formula  symmetry  method  formation energy [eV per atom]  measured
tetragonal RbIr2Si2  I4/mmm  r²SCAN  -0.51  -
Ca3H2F4  P-3m1  r²SCAN+rVV10  -3.07  -
tetragonal LiPr2Ni2  P4/mbm  r²SCAN  -0.15  -
trigonal PbCdTeO6  P-31c  r²SCAN+rVV10  -1.17  -
Rb2PtAs2  Cmcm  r²SCAN+rVV10  -0.60  -
rhombohedral CaNbN2  R-3m  PBE  -1.16  -
Ti5AlSb2  I4/mcm  r²SCAN  -0.57  -
CaTbAl6  P-6m2  r²SCAN  -0.34  -
tetragonal Cs2CdO2  I4/mmm  r²SCAN+rVV10  -1.24  -
hexagonal CsCdPO4  P63  r²SCAN+rVV10  -2.22  -
wurtzite CuI  P63mc  r²SCAN+rVV10  -0.17  CuI (F-43m): formation enthalpy -67.8 kJ/mol (298.15 K)
orthorhombic CsVO2(OH)2  Fdd2  r²SCAN  -1.97  -
hexagonal LaRu3Si2  P6/mmm  r²SCAN  -0.69  -
monoclinic In4Si3O8  C2  r²SCAN  -2.09  -
Ir4Ga3Si  Im-3m  r²SCAN  -0.37  -
TlEr3(C2O4)2(HPO3)4·8H2O  P1  r²SCAN  -1.65  -
tetragonal BaBrCl  P4/nmm  r²SCAN  -2.74  -
zircon-type TaBO4  -  r²SCAN  -2.93  -
Mg2Ni3P  R-3m  r²SCAN  -0.48  -
tetragonal WO3  P4/ncc  r²SCAN  -2.31  WO3 (P21/c): formation enthalpy -843.4 kJ/mol
orthorhombic LiTiO(PO4)  Pnnm  r²SCAN  -2.73  -
cubic W7Tc8  Fm-3m  r²SCAN+rVV10  0.77  -
trigonal La3ThPO5  P3m1  r²SCAN  -3.41  -
tetragonal KCdPO4  I-4  r²SCAN  -2.15  -
Sr2GdAlO5  Fmmm  r²SCAN  -3.30  -
orthorhombic HoNiC2  Amm2  r²SCAN  -0.45  -
trigonal Na3ScBr6  P-31c  r²SCAN+rVV10  -1.85  -
orthorhombic Ru4SiP  Pmc21  r²SCAN  -0.43  -
BaRh2B2  Fddd  PBEsol  -0.47  -
rhombohedral RaSr2TeO6  R3  PBEsol  -2.36  -
orthorhombic Li2CaMgF6  Iba2  r²SCAN  -3.67  -
cubic CsTlSnCl6  F-43m  r²SCAN+rVV10  -1.59  -